DFT results

According to the Bethe-Salpeter equation (on r2SCAN's bands), Rb2TlBiF6 (Fm-3m) has a BSE binding energy of the lowest singlet exciton of 0.578 eV, an E(first bright exciton) − E(S1) of 0.000 meV, a total oscillator strength of the lowest bright exciton of 4.33 per nm³, a polarization-maximized oscillator strength of the lowest bright excitonic transition of 4.3 per nm³ and an E(S1) − E(T1) of 392.9 meV.
According to the Bethe-Salpeter equation (on r2SCAN's bands), Sr(PF6)F (P-1) (gap: G0W0) has a BSE binding energy of the lowest singlet exciton of 1.495 eV, an E(first bright exciton) − E(S1) of 115 meV, an E(first non-dark singlet) − E(S1) of 78 meV, a total oscillator strength of the lowest bright exciton of 0.23 per nm³, a polarization-maximized oscillator strength of the lowest bright excitonic transition of 0.7 per nm³ and an E(S1) − E(T1) of 275.4 meV.
At the the Bethe-Salpeter equation (on r2SCAN's bands) level, SCl4 (P-1) shows a BSE binding energy of the lowest singlet exciton of 0.580 eV and an E(S1) − E(T1) of 83.8 meV.
According to the Bethe-Salpeter equation (on r2SCAN's bands), KVO3 (Pbcm) has a BSE binding energy of the lowest singlet exciton of 2.112 eV, an E(first non-dark singlet) − E(S1) of 4 meV and an E(S1) − E(T1) of 372.6 meV.
According to the Bethe-Salpeter equation (on r2SCAN's bands), AlOBr (Pmmn) (gap: HSE06) has a BSE binding energy of the lowest singlet exciton of 0.904 eV, an E(first bright exciton) − E(S1) of 469 meV, a total oscillator strength of the lowest bright exciton of 2.69 per nm³, a polarization-maximized oscillator strength of the lowest bright excitonic transition of 8.1 per nm³ and an E(S1) − E(T1) of 156.7 meV.
According to the Bethe-Salpeter equation (on r2SCAN's bands), Na2YInO4 (C2/m) has a BSE binding energy of the lowest singlet exciton of 0.415 eV.
At the the Bethe-Salpeter equation (on r2SCAN's bands) level, Cs2GaBrF4 (P4/mmm) shows a BSE binding energy of the lowest singlet exciton of 0.540 eV and an E(S1) − E(T1) of 1.9 meV.
At the the Bethe-Salpeter equation (on r2SCAN's bands) level, LuSiB3O8 (P2_1/c) (gap: HSE06) shows a BSE binding energy of the lowest singlet exciton of 2.075 eV, an E(first bright exciton) − E(S1) of 481 meV, an E(first non-dark singlet) − E(S1) of 140 meV, a total oscillator strength of the lowest bright exciton of 0.09 per nm³, a polarization-maximized oscillator strength of the lowest bright excitonic transition of 0.3 per nm³ and an E(S1) − E(T1) of 242.4 meV.